DFT (r2SCAN) gives In3Al3As2Sb4 in P3m1 a cell volume per atom of 30 A^3/atom.
EAM (force field) gives CoNiCu in P3m1 (-1% [1-100] uniaxial strain) a cell volume per atom of 11 A^3/atom.
hybrid DFT (HSE06) gives PbCd4SeTe4 in R3m a computed VBM–CBM gap of 1.4 eV.
GFN1-xTB (tight binding) predicts that ordered In0.5Ga0.5N in Cm (+1.6% [100] uniaxial strain) has a cell volume per atom of 15 A^3/atom.